First-principles data

revPBE+D3 run on In3GaAs4 (space group P-43m) (remark: doubtful) finished: min. optical phonon freq. at Γ (imag. as negative) = 46.02 cm^-1
rigid-ion Morse (force field) run on TiGeO4 (space group Cmmm) finished: cell volume per atom = 9.9 Å³/atom
TPSS run on trigonal Cd3SeTe2 (space group P3m1), +1% [1-100] uniaxial strain finished: conduction-band effective mass = 0.06 mₑ
SevenNet-0 (machine-learned potential) run on triclinic LaMnFeIr2As12 (space group P-1) finished: E_form = -0.50 eV atom⁻¹